Computed values

Q: What does DFT-HSE06 give for an indium–vacancy defect pair (InHf–VO) in monoclinic HfO2 (charge -2, spin 1/2, on the O site with 3 Hf at a mean 2.08 Å, about C1 symmetry, nucleus: Hf with 7 O at 2.05 to 2.23 Å, 3.42 Å from the atom with the most spin) (remark: hardly checked against measurements for such a metal; the orbital term is left out, and may be large; the isotropic part lacks core polarization)?
A: The isotropic ¹⁷⁷Hf hyperfine coupling a is 21.9 MHz and the axial ¹⁷⁷Hf hyperfine coupling b (A∥ = a + 2b) is -0.66 MHz.